Simulation summary

CHGNet 0.3.0 (machine-learned potential) run on SnCSi2O8 (C2, No. 5), +3% biaxial strain in (010), no Poisson relaxation finished: strain energy per atom = 4.450 meV/atom, average in-plane stress (tensile positive) = 1.802 GPa
Stillinger-Weber (force field) run on CdHgTe2 (P-4m2, No. 115), (100) plane strained biaxially by +1% finished: strain energy per atom = 1.480 meV/atom, average in-plane stress (tensile positive) = 0.698 GPa
MACE-MPA-0 (machine-learned potential) run on CdZnSe2 (P-4m2, No. 115), (001) plane strained biaxially by +2% finished: strain energy per atom = 2.986 meV/atom, average in-plane stress (tensile positive) = 0.879 GPa
rev-vdW-DF2 run on W3MoTe8 (P-6m2), +3% biaxial strain in the (0001) plane finished: strain energy per atom = 20.32 meV/atom, average in-plane stress (tensile positive) = 4.142 GPa
rSCAN run on TaP (I41md), -0.8% uniaxial strain along [100] finished: strain energy per atom = 0.826 meV/atom, longitudinal stress in uniaxial tension (+) or compression (−) = -2.222 GPa
PET-OMat-S (machine-learned potential) run on TiTaSiGe (Pmm2, No. 25), uniaxial [010] strain of +2%, laterally clamped finished: strain energy per atom = 4.854 meV/atom, longitudinal stress in uniaxial tension (+) or compression (−) = 4.657 GPa
PET-MAD-S 1.6 (machine-learned potential) run on PbFCl-type CaFCl, (100) plane strained biaxially by +1.2% finished: strain energy per atom = 1.352 meV/atom, average in-plane stress (tensile positive) = 1.035 GPa
MACE-MPA-0 (machine-learned potential) run on Ta3NbC4 (Cmmm, No. 65), -2% [010] uniaxial strain finished: strain energy per atom = 9.735 meV/atom, longitudinal stress in uniaxial tension (+) or compression (−) = -14.23 GPa